DFT (r2SCAN) gives HfO2 (Pca21) a 1D u_rms(Hf) at 298 K of 0.052 Å and a 1D u_rms(O) at 298 K of 0.068 Å.
r2SCAN+rVV10 and HSE06 predicts that Mg₃MnSe₄ (Pmn2₁) has a largest ωLO among the polar modes of 337 1/cm.
DFT (r2SCAN) gives V₆RhGa (Pm3̄) an electron-phonon coupling strength of 0.72, a percentage of the electron-phonon coupling constant λ from the three lowest branches of 15 %, a critical temperature for superconductivity of 7.5 K, a superconducting critical temperature Tc (anisotropic calculation) of 8.1 K, a McMillan Tc of 7.8 K and a superconducting transition temperature from the Allen–Dynes formula of 8.1 K.
DFT (r2SCAN) gives AuSn (Pnma) a 1D u_rms(Au) at 0 K of 0.039 Å and a 1D u_rms(Sn) at 0 K of 0.044 Å.
r2SCAN+rVV10 and r2SCAN predicts that SrLaAuSe₂S (Cmcm) has a strongest infrared line wavenumber of 133 1/cm, a maximum IR mode intensity of 322 km/mol, a sum of IR intensities of 1694 km/mol and a largest ωLO among the polar modes of 249 1/cm.
DFT (r2SCAN) predicts that La₃ONS₂ (C2/m) has a static dielectric constant of 17.8.
hybrid DFT (HSE06) gives Cu₂GeO₃ (Imm2) an ion-clamped dielectric constant of 4.46, an optical refractive index of 2.11, an optical anisotropy Δn of 0.062, an electronic zero-frequency reflectivity R(0) of 0.128 and an electronic polarizability of 9.09 Å³ per formula unit.
r2SCAN with spin–orbit coupling predicts that p-type conduction in ErNiBC (P4/nmm) (remark: The undoped crystal's own electrons and holes change the coefficient by 10 μV/K or more up to 10²¹ per cm³ at 300 K, up to 10²¹ at 600 K and up to 10²¹ at 900 K, and the second set's often at heavier doping and lower temperature too. Those values, of which some even have their sign reversed, hang on the overlap, and on giving electrons and holes the same relaxation time. r2SCAN can close a real gap) has a Seebeck coefficient S at T = 300 K and doping concentration 1e+18 cm⁻³ of -2 μV K⁻¹, a Seebeck coefficient S at T = 300 K and doping concentration 1e+19 cm⁻³ of -2 μV K⁻¹, a Seebeck coefficient S at T = 300 K and doping concentration 1e+20 cm⁻³ of -3 μV K⁻¹ and a Seebeck coefficient S at T = 300 K and doping concentration 1e+21 cm⁻³ of -4 μV K⁻¹.